## α-aluminum oxide (space group R-3c), arsenic substitutional on oxygen (As_O)
DD-RSH-CAM results
shortest As–Al bond length, q = 0: 2.15 Å
off-center distance of the As dopant, charge state 0: 0.21 Å
shortest As–Al bond length, q = -1: 2.12 Å
off-center distance of the As dopant, charge state -1: 0.15 Å